First-principles data

compound; symmetry; system; experiment; method; remark; specific surface energy [J/m^2]
(10-14)-oriented calcium titanium oxide surface; #161; -; -; r2SCAN; may be polar; 1.58
(100)-oriented HfPb2Se4 surface; #55; -; -; r2SCAN+rVV10; perhaps lowered by a distortion; 0.36
(110)-oriented Ag7CuMg8Sb8 surface; #216; -; -; r2SCAN+rVV10; -; 0.84
(001)-oriented Ba4PtSb2 surface; #122; -; -; r2SCAN+rVV10; -; 0.63
(0001)-oriented wurtzite manganese(II) selenide surface; -; -; -; r2SCAN; may be polar; 0.72
Cd7ZnTe8; F-43m; (210) surface; -; r2SCAN+rVV10; -; 0.57
(102)-oriented PdScTe surface; #62; -; -; r2SCAN; perhaps lowered by a distortion; 0.20
(031)-oriented Au2BaSiTe4 surface; #23; -; -; r2SCAN+rVV10; -; 0.44
(110)-oriented ZGP surface; #33; -; -; r2SCAN; -; 0.80
Ca3YO4; Pm-3m; (310) surface; -; r2SCAN; -; 0.95
Te4I; R-3m; (11-26) surface; -; r2SCAN+rVV10; perhaps lowered by a distortion; 0.25
(111)-oriented PbPdTi surface; #42; -; -; r2SCAN; may be polar; 1.32
(10-10)-oriented β-trisilicon tetranitride surface; -; -; Si3N4 (phase not stated): mean surface energy = 1.8 J/m² (clean powder surface); r2SCAN; may be polar; 2.62
(10-10)-oriented F6FeRb surface; #148; -; -; r2SCAN+U; -; 0.13
(10-1)-oriented Pt3Si2 surface; #11; -; -; r2SCAN; -; 1.21
(10-10)-oriented indium(II) telluride surface; #194; -; -; r2SCAN+rVV10; -; 0.48